DFT results

Within r2SCAN+rVV10, B<sub>13</sub>C<sub>2</sub> (0001)/RuAl (111) is found to have a W<sub>sep</sub> of 5.34 J/m^2, a shortest interatomic distance across the interface of 2.02 angstrom and a ΔΦ (B<sub>13</sub>C<sub>2</sub> relative to RuAl) of 1.00 eV.
TiAl<sub>3</sub> (001)/Sb<sub>2</sub>Te<sub>3</sub> (0001) was studied in r2SCAN+rVV10 (remark: this method failed a lab check: work of separation), where its W<sub>sep</sub> equals 1.28 J/m^2.